Simulation summary

Calculations on the aqueous cleavage of the In-O bond of In(OH)2(H2O)-OSn(OH)3 (a cluster model of an oxide of In, Ga, Zn or Sn, such as IGZO or ITO) by oxalic acid (microsolvated by 3 extra waters, 1 mol/L etchant, metal binds the entering ligand first) with ωB97M-V/SMD//B3LYP-D4 (remark: this method missed its lab check; no saddle was found, so a constrained structure stands in for it; includes the metal's uptake of water; the metal may hold too few waters; forms with a further bridge, which can be much lower, were left out) yield an electronic energy of TS2 (In–O bond formation) relative to separated reactants of -174.2 kJ mol⁻¹.

With ωB97M-V/SMD//B3LYP-D4, we obtain for the aqueous cleavage of the Si-Br bond of Si(SiH3)3-Br (a cluster model of silicon after a halogen's etch) by H3PO4 (3 further explicit waters, etchant at 1 mol/L, associative path) (remark: this method missed its lab check) an electronic energy of TS2 (Si-Br bond cleavage and H transfer) relative to the separated reactants of -49.4 kJ mol⁻¹.